Calculated properties

Q: What does r2SCAN+SOC give for HfPtAl (P6₃/mmc)?
A: The formation energy from the elements is -1.0 eV atom⁻¹.

Task: estimate the LDA result for BeZnSnSiP₄ (I-4) (remark: doubtful: it includes the strain energy of another functional's geometry).
Answer: formation energy from the elements -0.3 eV atom⁻¹

Q: What does LDA give for Al₄NP₃ (P3m1)?
A: The formation energy from the elements is -0.6 eV atom⁻¹.

Q: What does PBEsol+SOC give for V2AgGa (P4/mmm) (remark: doubtful: it includes the strain energy of another functional's geometry)?
A: The formation energy from the elements is 0.0 eV atom⁻¹.

Task: estimate the rVV10 result for YCo₂Ni₂Sn (Cmmm).
Answer: formation energy from the elements -0.2 eV atom⁻¹

Task: estimate the LDA result for Ba₂SrZn₂ (P-3m1).
Answer: formation energy from the elements 0.1 eV atom⁻¹

Q: What does r2SCAN give for SrRuGa (P4/nmm)?
A: The formation energy from the elements is -0.3 eV atom⁻¹.

Task: estimate the PBEsol result for Lu2Zr2Se7 (Fd-3m).
Answer: formation energy from the elements -1.3 eV atom⁻¹

Q: What does r2SCAN give for Ta₂VCo₂Ni (C2/m)?
A: The formation energy from the elements is -0.2 eV atom⁻¹.

Task: estimate the LDA result for wolframite-type MgMoO4 (P2/c).
Answer: formation energy from the elements -2.7 eV atom⁻¹
When MgMoO4 (C2/m) is measured, the formation enthalpy is -341.2 kcal/mol (298 K, EMF).

Task: estimate the LDA result for Zr₂NbMo₃ (R-3m).
Answer: formation energy from the elements -0.1 eV atom⁻¹

Q: What does rMS-RPBEl give for PtAu2Zn (P4/mmm)?
A: The formation energy from the elements is -0.3 eV atom⁻¹.